| Crystal | Space group | Case | Theory | Result |
|---|---|---|---|---|
| potarite (PdHg) | P4/mmm | (110) surface, 12.7 Å film | PET-OMAD-S (machine-learned potential) | surface energy γ 0.98 J m⁻² |
| Hf2TaNbC4 | P2/m, No. 10 | neutral tantalum-on-niobium antisite defect, supercell of 32 atoms | PBE | density of states within about 0.4 eV of the Fermi energy 0.286 states/eV per atom |
| TaSe2 | P63/mmc | sheet, 3 layers | PBE+D3(BJ) | density of states within about 0.2 eV of the Fermi energy 0.805 states/eV per atom |
| (010)-oriented Ba2LaNbO6 surface | C2/m, No. 12 | 9.1 Å thick | WC | ionization potential (IP) 4.83 eV |